{"formula": "BeRb₂O₂", "sg": "I4/mmm", "xc": "r2SCAN meta-GGA", "remark": "without LO-TO splitting", "highest optical phonon frequency at Γ [cm⁻¹]": 1461}
{"formula": "HgSr₂O₃", "sg": "R-3m", "xc": "GGA-PBEsol", "remark": "without LO-TO splitting", "highest optical phonon frequency at Γ [cm⁻¹]": 668}
{"formula": "TaMo₂TiSi₄", "sg": "Pmm2", "xc": "GGA-PBEsol", "remark": "without LO-TO splitting", "highest optical phonon frequency at Γ [cm⁻¹]": 421}
{"formula": "ZnHf", "sg": "P4/nmm", "xc": "GGA-PBEsol", "remark": "without LO-TO splitting", "highest optical phonon frequency at Γ [cm⁻¹]": 180}